Calculated properties

Rb2CaCl2I2 (I4/mmm), under biaxial strain of +2% in the (001) plane by DD-RSH-CAM -> calculated E_gap 6.77 eV
KY2NbO6 (C2/m) by DD-RSH-CAM -> calculated E_gap 6.95 eV
Cu3Y3SeS5 (P31m) by B3LYP -> calculated E_gap 2.00 eV
MgZn4O5 (I4/mmm), under biaxial strain of +1.5% in the (100) plane by GW (G0W0 from r2SCAN) -> calculated E_gap 2.99 eV; vs lab value: Zn0.8Mg0.2O (alloy, wurtzite, P63mc): optical gap 3.75 eV (film, 300 K, nominal composition, Mg fraction 0.1725 by EDX, Tauc plot of absorption)
MoAl2Cu (Pmmm), constrained to the MoPt2Cu lattice by HISS -> calculated E_gap 0.00 eV
Na3PO4 (I-42m) by M08-SO -> calculated E_gap 8.12 eV
CuAg (Pmmn), constrained to the AuAg lattice by HSE06 -> calculated E_gap 0.00 eV
LaNiBi (F-43m) by HSE06 -> calculated E_gap 0.55 eV
RbBH4 (F-43m), on the lattice of CsBH4 by LDA -> calculated E_gap 5.24 eV
Ag3PO4 (P-3m1), +1% strain applied along the [11-20] axis by DD-PBE0 -> calculated E_gap 2.36 eV
Cd2In3AlO8 (R-3m) by r2SCAN -> calculated E_gap 1.74 eV
ZrNi2P2 (I4/mmm), under biaxial strain of -1% in the (100) plane by HSE06 -> calculated E_gap 0.00 eV
MgRhZn (Imma) by HSE06 -> calculated E_gap 0.00 eV
Rb2CaMgF6 (Fm-3m) by MVS -> calculated E_gap 8.45 eV
HfAg5 (P4/mmm) by LDA (VWN) -> calculated E_gap 0.00 eV
Ga3Al4P6As (R3m), constrained to the Ga3Al4P6Sb lattice by LDA -> calculated E_gap 1.18 eV
ScCuSSe (P3m1) by PBEsol -> calculated E_gap 0.64 eV
SbGa2B2P5 (R3m), at 1.5 GPa by HSE12s+SOC -> calculated E_gap 0.00 eV
CuAl7 (P4/mmm) by AM05 -> calculated E_gap 0.00 eV
Mg2SnO4 (Pbam), on the lattice of Cd2SnO4 by r2SCAN -> calculated E_gap 2.78 eV
InAl4As4Sb (R3m), constrained to the InAl4P4Sb lattice by rev-vdW-DF2 -> calculated E_gap 0.53 eV
rock-salt YN (Fm-3m), +1.5% biaxial strain in the (001) plane, other dimensions held by HISS -> calculated E_gap 1.60 eV; vs lab value: unstrained YN (Fm-3m): band gap 1.5 eV
Mg2PbO4 (Fd-3m) by v2-sregTM -> calculated E_gap 0.88 eV
In2Ga2S3Se (P3m1) by r2SCAN+D3(BJ) -> calculated E_gap 1.38 eV